| Compound | Symmetry | Theory | Formation energy [eV per atom] |
|---|---|---|---|
| CdSnS2 | P4mm | rev-vdW-DF2 | -0.37 |